Simulation summary

LAK predicts that VRuO4 in Cmmm (keeping the RuNbO4 lattice) has a magnetic moment per atom of 0.50 Bohr magnetons per atom.